indium zinc oxide (amorphous, 5 In per 1 Zn), In atom (bonded to 5 O at 2.07 to 2.26 Å), quenched sample no. 3, free of defects by LAK on r²SCAN geometries (remark: such values missed their lab check, which had only other elements; a learned potential made the glass) → quadrupole coupling C_Q of ¹¹⁵In 181 MHz
indium gallium oxide (amorphous, 3 In per 1 Ga), In atom (with a share of the trapped electrons; neighbours O at 2.18, 2.24, 2.29 and 2.33 Å; nearest metal In at 3.00 Å; 2.67 Å from the defect) at an O vacancy holding one H (charge -1; as H on metal; the missing O was bonded to 3 In and 1 Ga; nearest metals In at 2.1 Å, In at 2.2 Å, Ga at 2.5 Å, In at 2.7 Å and In at 3.6 Å) by LAK on r²SCAN geometries (remark: such values missed their lab check, which had only other elements; a learned potential made the glass; it may ionize in a larger cell; metals trap two of the electrons, and in HSE06 such forms are almost never as stable as charge +1; the sign means little, as η is near 1) → quadrupole coupling C_Q of ¹¹⁵In -158 MHz, field-gradient asymmetry η 0.88
amorphous indium gallium zinc oxide with an atomic ratio of In:Ga:Zn = 3:2:1, In atom (bonded to 5 O; to 6 O without the defect; 2.43 Å from the defect) at an O vacancy (charge 0; the missing O was bonded to 2 In, 1 Ga and 1 Zn; nearest metals In at 1.7 Å, Ga at 1.8 Å, Zn at 2.2 Å, In at 2.4 Å and In at 3.4 Å) by HSE06 on r²SCAN geometries (remark: such values missed their lab check, which had only other elements; a learned potential made the glass) → quadrupole coupling C_Q of ¹¹⁵In -279 MHz
amorphous indium gallium zinc oxide with an atomic ratio of In:Ga:Zn = 3:1:1, In atom (neighbours O at 2.15, 2.18, 2.21, 2.23, 2.24 and 2.29 Å; nearest metal Zn at 3.14 Å; 2.35 Å from the defect) at interstitial H (charge +1; as a hydroxyl; nearest metals In at 2.4 Å, Zn at 2.5 Å, Zn at 2.6 Å, In at 2.6 Å and In at 2.6 Å) by DFT-r2SCAN (remark: such values missed their lab check, which had only other elements; a learned potential made the glass) → quadrupole coupling C_Q of ¹¹⁵In 181 MHz, field-gradient asymmetry η 0.17
amorphous indium gallium zinc oxide with an atomic ratio of In:Ga:Zn = 2:1:3, In atom (bonded to 5 O; to 6 O without the defect; 2.50 Å from the defect) at an O vacancy holding one H (charge +1; as H on metal; the missing O was bonded to 2 In and 2 Zn; nearest metals Zn at 1.8 Å, In at 2.0 Å, In at 2.5 Å, Zn at 2.7 Å and In at 3.5 Å) by HSE06 on r²SCAN geometries (remark: such values missed their lab check, which had only other elements; a learned potential made the glass) → quadrupole coupling C_Q of ¹¹⁵In -216 MHz
indium zinc oxide (amorphous, 1 In per 2 Zn), In atom (bonded to 6 O; 3.29 Å from the defect) at an O vacancy with two H 4.3 Å away (charge 0; as two H on metals; the missing O was bonded to 4 In; the metals nearest to the vacant site are In at 2.2 Å, In at 2.7 Å, In at 2.7 Å, In at 2.9 Å and Zn at 3.0 Å) by DFT-r2SCAN (remark: such values missed their lab check, which had only other elements; a learned potential made the glass; includes a lasting rearrangement of the glass) → quadrupole coupling C_Q of ¹¹⁵In -221 MHz, field-gradient asymmetry η 0.58
amorphous In-Ga-Zn oxide (In:Ga:Zn = 2:3:1), In atom (bonded to 6 O; to 5 O without the defect; 2.99 Å from the defect) at interstitial H (charge +1; as a hydroxyl; nearest metals Zn at 2.3 Å, Zn at 2.4 Å, Ga at 2.4 Å, Ga at 2.5 Å and In at 3.0 Å) by LAK on r²SCAN geometries (remark: such values missed their lab check, which had only other elements; a learned potential made the glass; the sign means little, as η is near 1) → quadrupole coupling C_Q of ¹¹⁵In 130 MHz
indium gallium oxide (amorphous, 2 In per 1 Ga), In atom (bonded to 5 O; 3.94 Å from the defect) at an O vacancy holding one H (charge +1; as H on metal; the missing O was bonded to 2 In and 1 Ga; nearest metals In at 1.9 Å, Ga at 2.0 Å, In at 2.5 Å, In at 3.4 Å and In at 3.4 Å) by DFT-r2SCAN (remark: such values missed their lab check, which had only other elements; a learned potential made the glass) → quadrupole coupling C_Q of ¹¹⁵In 121 MHz, field-gradient asymmetry η 0.60
amorphous indium gallium zinc oxide with an atomic ratio of In:Ga:Zn = 4:1:1, In atom (bonded to 6 O at 2.10 to 2.44 Å), quenched sample no. 6, free of defects by LAK on r²SCAN geometries (remark: such values missed their lab check, which had only other elements; a learned potential made the glass) → quadrupole coupling C_Q of ¹¹⁵In -121 MHz
In₂O₃ (amorphous), In atom (bonded to 5 O; to 6 O without the defect; 2.12 Å from the defect) at an O vacancy (charge 0; the missing O was bonded to 4 In; nearest metals In at 2.0 Å, In at 2.1 Å, In at 2.3 Å, In at 2.8 Å and In at 3.4 Å) by HSE06 on r²SCAN geometries (remark: such values missed their lab check, which had only other elements; a learned potential made the glass; the structure isn't a minimum in HSE06; it may ionize in a larger cell) → quadrupole coupling C_Q of ¹¹⁵In -108 MHz
indium zinc oxide (amorphous, 1 In per 1 Zn), In atom (bonded to 6 O; 2.30 Å from the defect) at an O vacancy with one H 4.2 Å away (charge +1; as H on metal; the missing O was bonded to 3 In and 1 Zn; the metals nearest to the vacant site are In at 2.0 Å, In at 2.3 Å, In at 2.5 Å, Zn at 2.6 Å and Zn at 2.6 Å) by HSE06 on r²SCAN geometries (remark: such values missed their lab check, which had only other elements; a learned potential made the glass; the sign means little, as η is near 1) → quadrupole coupling C_Q of ¹¹⁵In 159 MHz
amorphous In-Ga oxide (In:Ga = 1:1), In atom (bonded to 6 O; 3.99 Å from the defect) at interstitial H (charge -1; as H on metal; nearest metals Ga at 1.7 Å, In at 1.9 Å, Ga at 2.9 Å, Ga at 3.0 Å and In at 3.5 Å) by LAK on r²SCAN geometries (remark: such values missed their lab check, which had only other elements; a learned potential made the glass; usually not the lowest form at this charge) → quadrupole coupling C_Q of ¹¹⁵In -130 MHz
amorphous indium gallium zinc oxide with an atomic ratio of In:Ga:Zn = 5:1:3, In atom (bonded to 5 O at 2.04 to 2.26 Å), quenched sample no. 5, free of defects by r²SCAN with semicore states (remark: such values missed their lab check, which had only other elements; a learned potential made the glass) → quadrupole coupling C_Q of ¹¹⁵In 376 MHz
amorphous indium gallium zinc oxide with an atomic ratio of In:Ga:Zn = 2:1:2, In atom (with a share of the trapped electrons; neighbours O at 2.07, 2.12, 2.27 and 2.43 Å; nearest metal Zn at 2.56 Å; 2.67 Å from the defect) at interstitial H (charge -1; as a hydroxyl; nearest metals Zn at 2.4 Å, Zn at 2.5 Å, In at 2.7 Å, In at 2.9 Å and In at 3.0 Å) by HSE06 on r²SCAN geometries (remark: such values missed their lab check, which had only other elements; a learned potential made the glass; it may ionize in a larger cell; metals trap two of the electrons, and in HSE06 such forms are almost never as stable as charge +1; includes a lasting rearrangement of the glass; the sign means little, as η is near 1) → quadrupole coupling C_Q of ¹¹⁵In -332 MHz, field-gradient asymmetry η 0.91
amorphous indium gallium zinc oxide with an atomic ratio of In:Ga:Zn = 5:1:6, In atom (neighbours O at 2.06, 2.15, 2.18 and 2.32 Å; H at 1.81 Å; nearest metal Zn at 3.10 Å; 1.81 Å from the defect) at an O vacancy with one H 2.5 Å away (charge -1; as H on metal; the missing O was bonded to 3 In; the metals nearest to the vacant site are In at 1.9 Å, In at 2.2 Å, In at 2.4 Å, In at 2.5 Å and Ga at 3.6 Å) by HSE06 on r²SCAN geometries (remark: such values missed their lab check, which had only other elements; a learned potential made the glass; it may ionize in a larger cell; metals trap two of the electrons, and in HSE06 such forms are almost never as stable as charge +1; includes a lasting rearrangement of the glass) → quadrupole coupling C_Q of ¹¹⁵In -199 MHz, field-gradient asymmetry η 0.86
amorphous In-Ga-Zn oxide (In:Ga:Zn = 10:1:1), In atom (bonded to 6 O; 3.74 Å from the defect) at interstitial H (charge -1; as H on metal; nearest metals In at 1.9 Å, In at 2.2 Å, Ga at 2.9 Å, Zn at 2.9 Å and In at 3.1 Å) by LAK on r²SCAN geometries (remark: such values missed their lab check, which had only other elements; a learned potential made the glass; usually not the lowest form at this charge) → quadrupole coupling C_Q of ¹¹⁵In -201 MHz
indium zinc oxide (amorphous, 1 In per 3 Zn), In atom (bonded to 4 O and 1 H; to 5 O without the defect; 1.83 Å from the defect) at an O vacancy holding one H (charge +1; as H on metal; the missing O was bonded to 1 In and 3 Zn; nearest metals In at 1.8 Å, Zn at 2.1 Å, Zn at 2.2 Å, Zn at 2.2 Å and In at 3.3 Å) by LAK on r²SCAN geometries (remark: such values missed their lab check, which had only other elements; a learned potential made the glass) → quadrupole coupling C_Q of ¹¹⁵In 175 MHz
amorphous InGaZnO₄ cooled from the melt at 270 K/ps, In atom (bonded to 6 O; 3.73 Å from the defect) at an O vacancy holding one H (charge -1; as H on metal; the missing O was bonded to 1 In, 1 Ga and 2 Zn; nearest metals Ga at 1.7 Å, Zn at 1.9 Å, In at 2.1 Å, Zn at 2.2 Å and Zn at 3.4 Å) by DFT-r2SCAN (remark: such values missed their lab check, which had only other elements; a learned potential made the glass; metals trap two of the electrons, and in HSE06 such forms are almost never as stable as charge +1) → quadrupole coupling C_Q of ¹¹⁵In -121 MHz, field-gradient asymmetry η 0.86
amorphous indium gallium zinc oxide with an atomic ratio of In:Ga:Zn = 2:1:1, In atom (bonded to 6 O; 3.76 Å from the defect) at interstitial H (charge -1; as a hydroxyl; nearest metals In at 2.4 Å, Ga at 2.5 Å, In at 2.8 Å, In at 2.8 Å and In at 3.2 Å) by DFT-r2SCAN (remark: such values missed their lab check, which had only other elements; a learned potential made the glass; it may ionize in a larger cell; metals trap two of the electrons, and in HSE06 such forms are almost never as stable as charge +1; includes a lasting rearrangement of the glass) → quadrupole coupling C_Q of ¹¹⁵In -200 MHz, field-gradient asymmetry η 0.25
indium gallium oxide (amorphous, 1 In per 2 Ga), In atom (bonded to 6 O; 3.57 Å from the defect) at an O vacancy holding one H (charge +1; as H on metal; the missing O was bonded to 2 Ga; nearest metals Ga at 1.8 Å, Ga at 2.0 Å, Ga at 2.7 Å, In at 3.3 Å and In at 3.6 Å) by DFT-r2SCAN (remark: such values missed their lab check, which had only other elements; a learned potential made the glass) → quadrupole coupling C_Q of ¹¹⁵In 224 MHz, field-gradient asymmetry η 0.28
amorphous indium gallium zinc oxide with an atomic ratio of In:Ga:Zn = 1:1:2, In atom (bonded to 6 O; 3.23 Å from the defect) at an O vacancy with one H 2.1 Å away (charge -1; as H on metal; the missing O was bonded to 1 Ga and 3 Zn; the metals nearest to the vacant site are Ga at 1.5 Å, Zn at 1.7 Å, Zn at 1.8 Å, Zn at 2.0 Å and Zn at 3.3 Å) by LAK on r²SCAN geometries (remark: such values missed their lab check, which had only other elements; a learned potential made the glass; it may ionize in a larger cell; metals trap two of the electrons, and in HSE06 such forms are almost never as stable as charge +1) → quadrupole coupling C_Q of ¹¹⁵In 127 MHz
amorphous In-Zn oxide (In:Zn = 2:1), In atom (bonded to 4 O and 1 H; to 5 O without the defect; 1.93 Å from the defect) at an O vacancy holding one H (charge +1; as H on metal; the missing O was bonded to 1 In and 2 Zn; nearest metals Zn at 1.9 Å, In at 1.9 Å, Zn at 2.4 Å, In at 3.4 Å and In at 3.5 Å) by HSE06 on r²SCAN geometries (remark: such values missed their lab check, which had only other elements; a learned potential made the glass) → quadrupole coupling C_Q of ¹¹⁵In -296 MHz
amorphous indium gallium zinc oxide with an atomic ratio of In:Ga:Zn = 1:4:1, In atom (bonded to 5 O at 2.03 to 2.36 Å), quenched sample no. 3, free of defects by LAK on r²SCAN geometries (remark: such values missed their lab check, which had only other elements; a learned potential made the glass) → quadrupole coupling C_Q of ¹¹⁵In 95 MHz